Computed values

When tetragonal InRb2Br4Cl (No. 107) is calculated with r2SCAN, the theoretical density is 3.528 g/cm³, the mean NN distance is 2.830 angstrom, the a-axis lattice constant is 7.894 angstrom, the c-axis lattice parameter is 9.680 angstrom and the average of the 10 shortest interatomic distances from the Rb site is 3.753 angstrom. We ran HSE06 on orthorhombic CrSbO4 (chromium antimonate) (No. 65) and found that its largest on-site spin moment is 2.867 μ_B. We ran r2SCAN on Hf2NbGe2 (P4/mbm) and found that its density of states within about 0.2 eV of the Fermi energy is 0.388 states/eV per atom. We ran r²SCAN+D3(BJ) on orthorhombic AlOBr (aluminium oxybromide) (No. 59) and found that its orientationally averaged effective hole mass (harmonic average) is 1.096 mₑ, its GH is 35.09 GPa, its E_VRH is 85.89 GPa and its Poisson's ratio (Voigt–Reuss–Hill average) is 0.224. We ran PBEsol on InAu2Sb (P4/mmm) (+1% uniaxial strain along [100]) and found that its density of states within about 0.2 eV of the Fermi energy is 0.394 states/eV per atom and its avg. Fermi velocity vF is 10.65 10⁵ m/s. When Ca2ScCu4Ge3 (P-4m2) is calculated with r2SCAN, the bulk modulus K is 82 GPa. When monoclinic Ru2La3Si3 (No. 12) is calculated with r2SCAN, the E_f is -0.65 eV per atom. When CuGaTe2 (I-42d) is measured, the band gap is 1.24 eV (300 K, p-type). We ran rev-vdW-DF2 on monoclinic CuGaTe2 (copper gallium telluride) (No. 6) (+1.6% biaxial strain in the (001) plane) and found that its computed bandgap energy is 0.00 eV. When orthorhombic SnCu2Te3 (No. 44) (+1% biaxial strain in the (010) plane) is calculated with optB88-vdW, the density of states within about 0.2 eV of the Fermi energy is 0.223 states/eV per atom, the elastic strain energy is 1.675 meV per atom and the average in-plane normal stress (+ tensile, − compressive) is 0.776 GPa. When tetragonal MnY3O (No. 127) is calculated with r2SCAN, the theoretical density is 5.199 g/cm³, the mean NN distance is 2.543 angstrom, the a-axis lattice constant is 6.635 angstrom, the c-axis lattice parameter is 4.899 angstrom and the average of the 8 shortest interatomic distances from the Mn site is 3.204 angstrom. When fluorite calcium fluoride (+1% uniaxial strain along [111], other dimensions held) is calculated with PBEsol, the CBM effective mass is 0.55 mₑ. We ran PBEsol on trigonal Zn2TlRbP2 (No. 164) and found that its a-axis lattice constant is 4.033 angstrom, its c-axis lattice parameter is 10.24 angstrom, its theoretical density is 5.553 g/cm³ and its mean NN distance is 2.694 angstrom. We ran LDA on tetragonal Sc2O (No. 141) and found that its density of states within about 0.2 eV of the Fermi energy is 0.811 states/eV per atom. We ran HSE06 on trigonal NiSn2F6 (No. 147) (spins ferromagnetic) and found that its CBM effective mass is 1.37 mₑ. We ran r2SCAN on tetragonal SnPb4STe4 (No. 139) (-2.4% uniaxial strain along [001]) and found that its elastic strain energy is 7.601 meV per atom and its uniaxial stress (tension positive) is -3.209 GPa. We ran HSE06@PBE on tetragonal ZnBeTe2 (No. 115) (+0.75% biaxial strain in the (001) plane) and found that its computed smallest direct gap is 2.740 eV.